Computed values

Calculations on the band of the rock of NH2 bonded to Si (3 modes per cell) at the reacting site before the step N-H* + RuCp2 → N-Ru(C5H5)* + CpH on β-Si3N4(0001) (NH2: 6.0 nm⁻², NH: 6.0 nm⁻²) (1.5 nm² per periodic cell) with rev-vdW-DF2 (remark: not checked against measurements) yield an infrared intensity (per cell, field normal to the surface) of 3.6 km/mol.
Calculations on the band of the symmetric C-H stretch of CH2 bonded to C and N (3 modes per cell) at the reacting site after the step Si-H* + Hf(NEt2)4 → Si-Hf(NEt2)3* + HNEt2 on hydrogen-terminated silicon (100)-(2×1) with one hydrogen atom at each end of every dimer (1.2 nm² per periodic cell) with r2SCAN+rVV10 (remark: not checked against measurements; the product may have lower forms) yield an infrared intensity (per cell, field normal to the surface) of 20 km/mol.
With rev-vdW-DF2, we obtain for the band of the O-H stretch of OH bonded to Hf (the 3rd highest in wavenumber of 3 such; one mode per cell) at the reacting site after the step O-Hf(C5H5)(OH)2* + H2O → O-Hf(OH)3* + CpH (earlier: HfCp(NMe2)3 binds at O-H and loses NMe2 as HNMe2, then H2O replaces the grafted group's NMe2 with OH, releasing HNMe2 (twice)) on (101) surface of α-cristobalite SiO2 with 4.9 Q³ silanols/nm² (1.6 nm² per periodic cell) (remark: not checked against measurements; the product may have lower forms) an infrared intensity (per cell, field normal to the surface) of 14 km/mol.
With rev-vdW-DF2, we obtain for the band of the bend of OH bonded to Ga and In (mixed with the Si-O stretch of O bonded to Ga and Si; one mode per cell) at the reacting site after the step O-H* + O-SiH3* → (O)2SiH2* + H2 (earlier: SiH3(NiPr2) binds at O-H and loses NiPr2 as HNiPr2) on a-InGaZnO4 terminated by OH at an areal density of 6.9 nm⁻² (1.2 nm² per periodic cell) (remark: not checked against measurements; one small patch, and a learned potential made the glass; the product may have lower forms) an infrared intensity (per cell, field normal to the surface) of 0.0 km/mol.
Calculations on the band of the bend of OH bonded to three Hf (the higher in wavenumber of 2 such; one mode per cell) at the reacting site after the step N-H* + HfCl4 → N-HfCl3* + HCl on aminated m-HfO2(001) carrying 3.8 μ2-NH2 and 3.8 μ2-OH per nm² (1.1 nm² per periodic cell) with DFT-PBEsol (remark: not checked against measurements; the product may have lower forms) yield an infrared intensity (per cell, field normal to the surface) of 1.0 km/mol.
With r2SCAN+rVV10, we obtain for the band of the umbrella of CH3 bonded to N (mixed with the antisymmetric deformation of CH3 bonded to Si; 2 modes per cell) at the reacting site after the step SiMe3* → SiMe2* + Me* (earlier: SiMe3(NMe2) dissociates at its bond to NMe2) on bare Ru(0001) (1.0 nm² cell) (remark: not checked against measurements; the product may have lower forms) an infrared intensity (per cell, field normal to the surface) of 1.7 km/mol.
With rev-vdW-DF2, we obtain for the band of the torsion of CH3 bonded to Si (the lower in wavenumber of 2 such; one mode per cell) at the reacting site after the step SiMe3Cl → SiMe3* + Cl* on clean α-Al2O3(0001) surface (1.4 nm² per periodic cell) (remark: not checked against measurements; other bonds also changed, which the equation doesn't show; the product may have lower forms) an infrared intensity (per cell, field normal to the surface) of 0.9 km/mol.
Calculations on the band of the antisymmetric C-H stretch of CH3 bonded to N (the lower in wavenumber of 2 such; 5 modes per cell) at the reacting site after the step Si-H* + Hf(NEtMe)4 → Si-Hf(NEtMe)3* + HNEtMe on dimerized 2×1 (100) surface of Si0.5Ge0.5 with one hydrogen atom chemisorbed on each dimer atom (1.2 nm² per periodic cell) with rev-vdW-DF2 (remark: not checked against measurements; one random arrangement of the alloy; the product may have lower forms) yield an infrared intensity (per cell, field normal to the surface) of 26 km/mol.